r²SCAN with HSE06 band edges predicts that the Al interstitial in ordered Ge0.25Si0.75 (P-4m2, #115) (alloy with ordered site occupancies, growth conditions best suited to forming the defect, μ_Al − μ_Al(elemental) = 0 eV) (remark: a lower state may be missing; the defect may not keep this charge in a larger cell; not checked against measurements) has a formation energy with Fermi level at valence band top (charge +2) of 2.50 eV. r²SCAN with HSE06 band edges + a hydrogenic model with r²SCAN's band mass predicts that the Na interstitial in zinc-blende GaAs (F-43m, #216) (dopant-favourable growth limit, μ_Na − μ_Na(elemental) = -0.61 eV) (remark: a lower state may be missing; not checked against measurements) has a formation energy with Fermi level at valence band top (charge 0) of 1.90 eV. DFT-HSE06 gives Ba incorporated on the W sublattice in 2H-WSe2 (P63/mmc, #194) (each chemical potential set to the energy per atom of the pure element) (remark: not converged with the cell's size; a hybrid suits this metal reservoir poorly; not checked against measurements) a formation energy with Fermi level at valence band top (charge 0) of 5.31 eV. r²SCAN with HSE06 band edges gives the P interstitial in rutile GeO2 (P42/mnm, #136) (with the chemical potential of phosphorus at 0 eV with respect to the elemental reference phase) (remark: a lower state may be missing; an unsure finite-size correction; not checked against measurements) a formation energy with Fermi level at valence band top (charge +5) of -7.46 eV, a formation energy with Fermi level at valence band top (charge +4) of -4.79 eV, a formation energy with Fermi level at valence band top (charge +3) of -3.51 eV and a formation energy with Fermi level in mid gap of 1.93 eV. r²SCAN with HSE06 band edges gives Zn incorporated on the Pb sublattice in tetragonal TiPbO3 (P4mm, #99) (at the chemical-potential limit giving the lowest formation energy, Δμ(Zn) = -2.18 eV, Δμ(Pb) = -1.57 eV (elemental references)) (remark: not checked against measurements) a formation energy with Fermi level at valence band top (charge +1) of 1.07 eV, a formation energy with Fermi level at valence band top (charge 0) of 1.21 eV, a formation energy with Fermi level at valence band top (charge -2) of 7.45 eV and a formation energy with Fermi level in mid gap of 1.21 eV. r²SCAN with HSE06 band edges gives Mo incorporated on the Al sublattice in alpha-Al2O3 (at the chemical-potential limit giving the lowest formation energy, Δμ(Mo) = 0 eV, Δμ(Al) = -3.51 eV (elemental references)) (remark: an unsure finite-size correction; not checked against measurements) a formation energy with Fermi level at valence band top (charge +3) of -5.87 eV, a formation energy with Fermi level at valence band top (charge -4) of 33.06 eV and a formation energy with Fermi level at valence band top (charge -5) of 41.77 eV. r²SCAN with HSE06 band edges predicts that W on Ti's site in rutile TiO2 (P42/mnm) (in the growth that favours it most, with chemical potentials relative to the elements of 0 eV for W and -3.66 eV for Ti) (remark: not checked against measurements) has a formation energy with Fermi level at valence band top (charge +2) of -5.52 eV, a formation energy with Fermi level at valence band top (charge 0) of 0.25 eV and a formation energy with Fermi level in mid gap of -2.14 eV. r²SCAN with HSE06 band edges gives the Ti interstitial in monoclinic HfO2 (P21/c, #14) (dopant-favourable growth limit, μ_Ti − μ_Ti(elemental) = -0.21 eV) (remark: a lower state may be missing; an unsure finite-size correction; not checked against measurements) a formation energy with Fermi level at valence band top (charge +4) of -10.25 eV, a formation energy with Fermi level at valence band top (charge +3) of -7.96 eV and a formation energy with Fermi level in mid gap of 0.56 eV. r²SCAN with HSE06 band edges gives the B interstitial in ordered Sc0.125Al0.875N (Cm, #8) (alloy with ordered site occupancies, growth conditions best suited to forming the defect, μ_B − μ_B(elemental) = -0.37 eV) (remark: a lower state may be missing; the host itself is unstable; the chemical potentials are unsure; not checked against measurements) a formation energy with Fermi level at valence band top (charge +2) of -2.29 eV, a formation energy with Fermi level at valence band top (charge +1) of 0.80 eV, a formation energy with Fermi level at valence band top (charge 0) of 5.26 eV, a formation energy with Fermi level at valence band top (charge -1) of 9.62 eV, a formation energy with Fermi level at valence band top (charge -2) of 14.27 eV and a formation energy with Fermi level in mid gap of 3.06 eV. r²SCAN with HSE06 band edges predicts that F on Se's site in zinc-blende ZnSe (F-43m) (in the growth that favours it most, with chemical potentials relative to the elements of -3.9 eV for F and -1.7 eV for Se) (remark: not checked against measurements) has a formation energy with Fermi level at valence band top (charge +1) of -0.12 eV, a formation energy with Fermi level at valence band top (charge -1) of 3.83 eV and a formation energy with Fermi level in mid gap of 1.09 eV. r²SCAN+rVV10 with HSE06 band edges predicts that Zr incorporated on the Sn sublattice in alpha-SnO (at the chemical-potential limit giving the lowest formation energy, Δμ(Zr) = -5.56 eV, Δμ(Sn) = 0 eV (elemental references)) (remark: an unsure finite-size correction; not checked against measurements) has a formation energy with Fermi level at valence band top (charge +1) of 2.90 eV and a formation energy with Fermi level in mid gap of 3.04 eV. r²SCAN with HSE06 band edges gives the As interstitial in trigonal YOF (dopant-favourable growth limit, μ_As − μ_As(elemental) = 0 eV) (remark: a lower state may be missing; an unsure finite-size correction; not checked against measurements) a formation energy with Fermi level at valence band top (charge +4) of -3.99 eV. DFT-HSE06 predicts that As incorporated on the S sublattice in zinc-blende CdS (each chemical potential set to the energy per atom of the pure element) (remark: an unsure finite-size correction; not checked against measurements) has a formation energy with Fermi level at valence band top (charge +5) of 1.18 eV. r²SCAN with HSE06 band edges + a hydrogenic model with r²SCAN's band mass gives the Mg interstitial in 3C-SiC (dopant-favourable growth limit, μ_Mg − μ_Mg(elemental) = -0.01 eV) (remark: a lower state may be missing; not checked against measurements) a formation energy with Fermi level at valence band top (charge +1) of 4.39 eV and a formation energy with Fermi level at valence band top (charge 0) of 6.57 eV. r²SCAN with HSE06 band edges gives interstitial N in α-AlF3 (R-3c) (in the growth that favours it most, with chemical potentials relative to the elements of -1.03 eV for N) (remark: a lower state may be missing; the guest may have taken a host atom's site; an unsure finite-size correction; not checked against measurements) a formation energy with Fermi level at valence band top (charge +3) of 0.07 eV and a formation energy with Fermi level at valence band top (charge -3) of 31.00 eV. r²SCAN with HSE06 band edges predicts that C on Zr's site in HfZrO4 (P-1) (an ordered alloy, in the growth that favours it most, with chemical potentials relative to the elements of -1.89 eV for C and -9.04 eV for Zr) (remark: not checked against measurements) has a formation energy with Fermi level at valence band top (charge +4) of -0.36 eV, a formation energy with Fermi level at valence band top (charge +3) of -0.26 eV, a formation energy with Fermi level at valence band top (charge 0) of 2.12 eV, a formation energy with Fermi level at valence band top (charge -1) of 6.44 eV, a formation energy with Fermi level at valence band top (charge -2) of 10.93 eV and a formation energy with Fermi level in mid gap of 2.12 eV.